Calculated properties

Q: What does PET-OMat-S (machine-learned potential) give for TaNb3As4Se4 (C2)?
A: The mean atomic volume is 19 Å³/atom.

Task: estimate the DFT-HSE06 result for the (11-20) face of RhPtCu2 (R3m) (5.3 Å thick layer).
Answer: work function 4.9 eV

Task: estimate the HSE06+D3(BJ) result for a neutral Pt-on-Te antisite (site 1 of 2) in HfPt3Se6Te2 (P3m1) (36-atom cell, from the pure elements) (remark: doubtful: it includes the strain energy of another functional's geometry).
Answer: E_f 2.0 eV

Q: What does DFT-PBEsol give for V_{Ti}^× (next to 4 Ti and 12 Zn) in HfTi3Zn8 (P3m1) (periodic cell with 36 atoms)?
A: The average outward relaxation of the first-neighbor shell around the defect is 0.003 Å and the largest atomic shift in the host crystal is 0.064 Å.

Task: estimate the DFT-HSE06 result for Pb7Sn2 (P-31m) (remark: doubtful: it includes the strain energy of another functional's geometry).
Answer: heat of formation 0.0 eV/atom

Q: What does SevenNet-l3i5 (machine-learned potential) give for P_{i}^× in In8PAs3Sb4 (R3m) (relative to the pure elements, supercell of 48 atoms)?
A: The E_f is 1.2 eV.

Task: estimate the DFT-r2SCAN result for Pt_{Cu} in Nb4CuSi (P4/mcc) (1 out of 4).
Answer: density of states within about 0.4 eV of the Fermi energy 0.816 states/eV per atom

Task: estimate the DFT-HSE06 result for V_{As}^× (8-fold site) in Ca6As3O2 (I4/mmm) (periodic cell with 33 atoms).
Answer: density of states within about 0.4 eV of the Fermi energy 0.029 states/eV per atom

Q: What does PBEsol+DMFT give for B_{i}^× in CaLaCo4P4 (P4/mmm) (periodic cell with 40 atoms)?
A: The max. long-lived d moment (PM state) is 0.333 Bohr magnetons and the largest instantaneous d-shell magnetic moment is 1.394 Bohr magnetons.

Q: What does HISS give for Rh2Zn4GeSi (P-6m2)?
A: The density of states within about 0.4 eV of the Fermi energy is 0.149 states/eV per atom.

Task: estimate the DFT-r2SCAN result for S_{O} in Li3SrNb4O12 (Im-3) (1 out of 24).
Answer: lattice parameter a 7.747 Å, average distance from the impurity site to the 3 nearest atoms 2.342 Å and lattice volume change on a per-atom basis 3.914 %

Q: What does DFT-HSE06 give for the (110) face of Mg4NbRh5 (P4/mmm) (8.8 Å thick layer) (remark: doubtful: it includes the strain energy of another functional's geometry)?
A: The surface energy γ is 1.7 J/m2.

Q: What does HISS give for Rb3K2CuAs2 (R-3m)?
A: The computed band gap is 1.6 eV.

Task: estimate the BEEF-vdW result for LaPtRhGe2 (P4/nmm) (remark: doubtful: it includes the strain energy of another functional's geometry).
Answer: heat of formation -0.9 eV/atom

Q: What does PET-OMat-S (machine-learned potential) give for the (110) face of HfTiGe4 (C2/m) (8.9 Å thick layer)?
A: The surface energy γ is 1.0 J/m2.

Task: estimate the DFT-r2SCAN result for O_{N} in Ca2BeN2 (I4/mmm) (1 out of 10).
Answer: lattice parameter a 3.555 Å, c lattice constant 11.48 Å, mean nearest-neighbor distance dNN of the dopant site 1.498 Å and lattice volume change on a per-atom basis -0.114 %